According to optB86b-vdW, Ta2AsP (space group Imm2) has a density of states within about 0.2 eV of the Fermi energy of 0.140 states/eV per atom.
At the PBEsol level, neutral interstitial hydrogen in GaAlP2 (space group P-4m2) (32-atom cell, from the pure elements) shows a formation energy E_f of 1.8 eV.
According to PBE, the (010) surface of marcasite-type FeP2 (space group Pnnm) (14.1 Å film) (remark: doubtful: the gap is so narrow that the bands may be crossed or inverted) has a computed lowest direct band-gap energy E_dir of 0.312 eV.
At the LDA level, W6C5 (space group C2/m) (remark: doubtful: it includes the strain energy of another functional's geometry) shows a formation energy from the elements of 0.1 eV/atom.